Ti3Cr2N4 (C2/m, No. 12), at a pressure of 4 GPa; r²SCAN; volume 9.6 Å³ per atom
Mn2Ga2Si (P-3m1, No. 164), -3% isotropic strain within the (0001) plane; r²SCAN (remark: doubtful); volume 13.9 Å³ per atom